Sn on Ga's site near the interface of amorphous SiO2 on amorphous InGaZnO4, 2.6 Å into the amorphous InGaZnO4 from interface 1; HISS (remark: one site in one model; shallow levels aren't counted); equilibrium charge state over the entire bandgap of amorphous InGaZnO$_4$: 1 e
tin substituting for gallium together with added hydrogen near the amorphous Al$_2$O$_3$/amorphous InGaZnO$_4$ interface, distance from interface 1 into the amorphous InGaZnO$_4$: 2.5 Å; DFT (r2SCAN) (remark: one site in one model; shallow levels aren't counted; includes a wider rearrangement of the stack); equilibrium charge state over the entire bandgap of amorphous InGaZnO$_4$: 2 e
substitutional hafnium (Hf_Ga) near the interface in an amorphous HfO$_2$-on-InGaZnO$_4$ stack, both layers amorphous, distance from interface 1 into the amorphous InGaZnO$_4$: 2.9 Å; hybrid DFT (HSE06) (remark: one site in one model; shallow levels aren't counted); equilibrium charge state over the entire bandgap of amorphous InGaZnO$_4$: 1 e